Formula & System & Theory & Remark & Result \\
\hline
SiH3SiH2SiH2 adsorbed on Ru/Si-terminated CsCl-type RuSi(110) precovered with 6.2 CO per nm² & 0.97 nm² cell & r2SCAN+rVV10//rev-vdW-DF2 & the same calculation in rev-vdW-DF2 missed its lab check on clean surfaces & formation energy ΔE$_{f}$ with respect to gaseous SiH$_{4}$ and H$_{2}$ -1.40 eV \\
O_i near the a-HfO$_{2}$/a-In$_{2}$O$_{3}$ interface & 1.7 Å into the amorphous HfO2 from interface 2, bonded to 2 In + 1 O at charge +2, bonded to 2 Hf + 1 In at charge -2, Fermi level at the VBM of amorphous In2O3, against O2 molecules & r²SCAN & one site in one model; not converged with the cell's size; not checked against measurements & defect formation energy E$_{f}$ for q = 0 0.66 eV \\
Ag_i near the a-Al$_{2}$O$_{3}$/a-InGaZn$_{4}$O$_{7}$ interface & 0.1 Å into the amorphous InGaZn4O7 from interface 1, bonded to 4 O at charge +3, bonded to 4 O + 1 Zn at charge +1, Fermi level at the VBM of amorphous InGaZn4O7, against fcc Ag & HISS & one site in one model; not converged with the cell's size; its depth differs with its charge; a hybrid's energy for a metal is a doubtful reference; not checked against measurements & defect formation energy E$_{f}$ for q = +3 -3.23 eV; defect formation energy E$_{f}$ for q = +2 -2.36 eV \\
oxygen interstitial in low-density a-InGaZnO$_{4}$ with a density of 5.53 g cm⁻³ & at a site where it rests at charge 0 as a peroxide ion, with O bonded to Zn at 1.98 Å, In at 2.17 Å, and O bonded to Ga at 1.99 Å, Zn at 2.05 Å, In at 2.57 Å, Fermi level at the conduction band minimum, against ½O2 & HSE06 (relaxed in HSE06) & a learned potential made the glass; not checked against measurements, and a related check on crystals missed; one site in one model & E^f (q = -2) -0.92 eV \\
an O vacancy in amorphous In-Si oxide (In:Si = 5:1) & mean over 8 sites with 2 In + 1 Si around the O site, Fermi level at the conduction band minimum, against ½O2 & HSE06 & a learned potential made the glass; not checked against measurements & E^f (q = +2) 2.74 eV \\
Ti(CH$_{3}$)Cl* on Si/Ti-terminated Ti$_{5}$Si$_{3}$(0001) & - & rev-vdW-DF2 & this method missed its lab check; the program warned about an electronic state & ΔE$_{form}$ (ref. Ti(s), CH$_{4}$(g), HCl(g), H$_{2}$(g)) -2.60 eV \\
O_i in a-Ga-Zn-O (Ga:Zn = 1:2) & at a site where it rests at charge 0 as a peroxide ion, with O bonded to Ga at 1.94 Å, Ga at 1.94 Å, and O bonded to Zn at 2.05 Å, Zn at 2.06 Å, Fermi level at the conduction band minimum, against ½O2 & DD-PBE0 & a learned potential made the glass; not checked against measurements, and a related check on crystals missed; one site in one model; a lower form exists; includes a lasting rearrangement of the glass & E^f (q = -2) -3.05 eV \\
Al(CH3)2 adsorbed on Al-terminated RuAl(100) precovered with 1.9 chd per nm² & 1.61 nm² cell, chd: 1,3-cyclohexadiene & RPBE//rev-vdW-DF2 & the same calculation in rev-vdW-DF2 missed its lab check on clean surfaces; the program warned about an electronic state & energy of formation from Al(s), CH$_{4}$(g) and H$_{2}$(g) 1.61 eV \\
interstitial H in amorphous Al-Sn-Zn-O with an Al:Sn:Zn atomic ratio of 1:2:4 & mean over 4 sites with 1 Sn + 1 Zn around the site, Fermi level at the conduction band minimum, against ½H2 & HSE06 & a learned potential made the glass; not checked against measurements & E$_{form}$ at charge -1 (only hydride sites included at charge -1) 0.88 eV \\
H interstitial close to the Si(001)/Si$_{3}$N$_{4}$ interface & 0.4 Å into the amorphous Si3N4 from interface 1, bonded to 1 N at charge +1, bonded to 1 Si at charge -1, Fermi level at the VBM of Si, against H2 molecules & HSE06 & one site in one model; its depth differs with its charge; not checked against measurements & defect formation energy E$_{f}$ for q = +1 -0.39 eV \\
O vacancy near the interface of nitrided SiO2 on Si0.75Ge0.25(110) strained to Si & 3.4 Å into the amorphous SiO2 from interface 1, at a site bonded to 2 Si, Fermi level at the VBM of Si0.75Ge0.25, against O2 molecules & HSE06 & one site in one model; not checked against measurements & defect formation energy E$_{f}$ for q = +2 7.48 eV; defect formation energy E$_{f}$ for q = +1 7.29 eV; defect formation energy E$_{f}$ for q = 0 5.54 eV \\
NH$_{2}$NH adsorbate on Rh(111) with a preadsorbed Me-amd density of 2.5 nm⁻² & 1.57 nm² cell, Me-amd: N,N'-dimethylacetamidinate & rev-vdW-DF2 & this method missed its lab check on clean surfaces & formation energy ΔE$_{f}$ with respect to gaseous NH$_{3}$ and H$_{2}$ 0.72 eV \\